Calculated properties

PW91 run on HfN in P63/mmc, -0.5% isotropic strain within the (0001) plane (remark: doubtful) finished: mean Fermi velocity = 4.860 10⁵ m/s
MACE-MPA-0 (machine-learned potential) run on orthorhombic LaScO3 in Pnma, under uniaxial strain of +4.5% in the [100] direction, other dimensions fixed (remark: without LO-TO splitting) finished: highest zone-center phonon = 580 cm⁻¹
r2SCAN meta-GGA run on MgPb in P63/mmc finished: volume = 27.8 Å³ per atom
PET-OMAD-S (machine-learned potential) run on Co3NiGe4 in R3, -1.6% isotropic strain within the (0001) plane finished: energy relative to the unstrained cell = 5.931 meV/atom, mean in-plane stress, positive in tension = -5.025 GPa
DFT (PBE) run on ZnIn2 in I4/mcm, +2.4% uniaxial strain along [001] finished: mean transverse strain = -0.637 %
r2SCAN meta-GGA run on Pd3CoB4 in Pm, same cell size and shape as Fe3CoB4 finished: computed band gap = 0.00 eV
HSE06 hybrid DFT run on Ge7Si3 in R3m, +4.5% uniaxial deformation along [0001] finished: computed smallest direct gap = 0.656 eV
B3LYP run on ZrTi3O8 in Cmmm finished: computed smallest direct gap = 3.871 eV
DFT (PBEsol) run on InSbSeTe2, sheet (remark: doubtful) finished: ionization energy = 5.35 eV
DFT (PBEsol) run on CaLaPd4Ge4 in C2/m finished: formation energy = -0.81 eV per atom
DFT (PBE) run on wurtzite ZnTe in P63mc, (0001) biaxial strain, ε_∥ = +2.4%, ε_⊥ = 0 (remark: doubtful) finished: static dielectric constant = 12.6; vs lab value: unstrained ZnTe (cubic, F-43m): static permittivity 10.4 (300 K)
SevenNet-0 (machine-learned potential) run on Hf2S3Te in P3m1 (remark: doubtful: it includes the strain energy of another functional's geometry) finished: formation energy = -1.38 eV per atom